First-principles data

[r2SCAN meta-GGA] MnAlGe in Pnma, at 300 K: 50% quantile of the κ_L-weighted phonon frequency distribution for a 100 nm grain size = 84 1/cm, 90% quantile of the κ_L-weighted phonon frequency distribution for a 100 nm grain size = 174 1/cm
[r2SCAN+rVV10] MgZnTe₂ in #160, at 300 K: 50% quantile of the κ_L-weighted phonon frequency distribution for a 100 nm grain size = 50 1/cm, 90% quantile of the κ_L-weighted phonon frequency distribution for a 100 nm grain size = 86 1/cm